DFT results

With r²SCAN, we obtain for TaMo (space group R-3m, #166) ((0001) in-plane biaxial strain of +4.5%, no out-of-plane cell relaxation) a density of states within about 0.2 eV of the Fermi level of 0.884 states/eV per atom, an energy relative to the unstrained cell of 95.00 meV/atom and a mean in-plane stress, positive in tension of 18.87 GPa.
With r2SCAN+rVV10, we obtain for TaSi4C5 (space group P3m1) (+0.75% biaxial strain in the (0001) plane) a density of states within about 0.2 eV of the Fermi level of 0.245 states/eV per atom.